DFT results

* tetragonal intermetallic SrNb₂Cu₂ (space group No. 139), on the lattice of SrNb2Ir2: DFT-LDA density of states within about 0.2 eV of the Fermi level 1.557 states/eV per atom
* InCu3 (space group P-6m2): vdW-DF-C09 (remark: doubtful) density of states within about 0.2 eV of the Fermi level 0.253 states/eV per atom
* WMoTiC3 (space group P-6): vdW-DF3-opt2 density of states within about 0.2 eV of the Fermi level 0.722 states/eV per atom
* orthorhombic intermetallic Ag₃Al₅ (space group No. 42): BLYP (remark: doubtful) density of states within about 0.2 eV of the Fermi level 0.348 states/eV per atom
* tetragonal calcium gold manganese silicide (CaAuMnSi₂) (space group No. 119): N12 density of states within about 0.2 eV of the Fermi level 0.749 states/eV per atom, spin polarisation near the Fermi level -12.63 %, shear modulus (Hill average) 54.00 GPa, Young's modulus (Hill average) 135.3 GPa, elastic constant C11 141.9 GPa, elastic constant C12 42.74 GPa
* orthorhombic magnesium zinc silicide (Mg₂ZnSi) (space group No. 38): HISS density of states within about 0.2 eV of the Fermi level 0.232 states/eV per atom, mean Fermi velocity 9.907 10⁵ m/s
* cubic chromium germanide (Cr₃Ge) (space group No. 221): DFT-LDA density of states within about 0.2 eV of the Fermi level 1.415 states/eV per atom, mean Fermi velocity 2.348 10⁵ m/s
* Hf2TiS2Se4 (space group P3m1), -4.5% biaxial strain in the (0001) plane, other dimensions held: rev-vdW-DF2 density of states within about 0.2 eV of the Fermi level 0.193 states/eV per atom
* hexagonal Ni₆Ge₂Si (space group No. 189), -1% biaxial strain in the (0001) plane: r²SCAN density of states within about 0.2 eV of the Fermi level 0.281 states/eV per atom
* VSi2 (space group Fddd), -1.5% biaxial strain in the (100) plane: r²SCAN density of states within about 0.2 eV of the Fermi level 0.440 states/eV per atom, energy relative to the unstrained cell 8.242 meV/atom, mean in-plane stress, positive in tension -7.284 GPa
* TaFeIrAl (space group F-43m): revTPSS density of states within about 0.2 eV of the Fermi level 0.395 states/eV per atom, mean Fermi velocity 3.332 10⁵ m/s, spin polarisation near the Fermi level 92.59 %, largest spin moment on one atom 1.127 μB
* Mn2Al (space group I4/mcm): r²SCAN (remark: not the ground state; doubtful) density of states within about 0.2 eV of the Fermi level 1.088 states/eV per atom
* tetragonal GeHf₂SiSb₂ (space group No. 115): HSE density of states within about 0.2 eV of the Fermi level 0.275 states/eV per atom
* trigonal Zr₂SSeTe₂ (space group No. 156): LAK density of states within about 0.2 eV of the Fermi level 0.444 states/eV per atom
* cubic intermetallic MgTiCuZn (space group No. 216), at 5 GPa: OFR2 density of states within about 0.2 eV of the Fermi level 0.495 states/eV per atom, mean Fermi velocity 4.354 10⁵ m/s
* tetragonal intermetallic VAu (space group No. 129), at 4 GPa: DFT-LDA density of states within about 0.2 eV of the Fermi level 1.356 states/eV per atom, mean Fermi velocity 2.055 10⁵ m/s, spin polarisation near the Fermi level 5.20 %, largest spin moment on one atom 0.229 μB
* tetragonal intermetallic TaNb₂Mo₅ (space group No. 139), -0.5% biaxial strain in the (001) plane: r2SCAN+SOC density of states within about 0.2 eV of the Fermi level 0.511 states/eV per atom, energy relative to the unstrained cell 1.141 meV/atom, mean in-plane stress, positive in tension -2.319 GPa
* cubic intermetallic Sr₂AgZn (space group No. 225): revTPSS density of states within about 0.2 eV of the Fermi level 0.824 states/eV per atom, mean Fermi velocity 5.171 10⁵ m/s
* orthorhombic intermetallic TaNb₄Mo (space group No. 65), +1% uniaxial strain along [100]: r²SCAN density of states within about 0.2 eV of the Fermi level 1.166 states/eV per atom, energy relative to the unstrained cell 1.042 meV/atom, uniaxial stress, positive in tension 1.794 GPa
* tetragonal intermetallic SrRh₂Sn₂ (space group No. 139), on the lattice of SrAg2Sn2: DFT-LDA density of states within about 0.2 eV of the Fermi level 0.785 states/eV per atom
* cubic intermetallic ScFe₄Au (space group No. 216): GGA-PBEsol density of states within about 0.2 eV of the Fermi level 0.877 states/eV per atom, spin polarisation near the Fermi level -34.85 %, shear modulus (Hill average) 87.64 GPa, Young's modulus (Hill average) 223.1 GPa, elastic constant C11 261.4 GPa, elastic constant C12 114.4 GPa
* Ta2CoAl3 (space group R-3m): BEEF-vdW density of states within about 0.2 eV of the Fermi level 0.820 states/eV per atom, shear modulus (Hill average) 115.3 GPa, Young's modulus (Hill average) 283.6 GPa, elastic constant C11 317.4 GPa, elastic constant C12 90.33 GPa, elastic constant C13 104.0 GPa
* YZr2Rh3 (space group P4/mmm): HSE density of states within about 0.2 eV of the Fermi level 0.610 states/eV per atom
* tetragonal intermetallic TiCuAl₂ (space group No. 123), on the lattice of ScCuAl2: HISS density of states within about 0.2 eV of the Fermi level 0.380 states/eV per atom, mean Fermi velocity 5.666 10⁵ m/s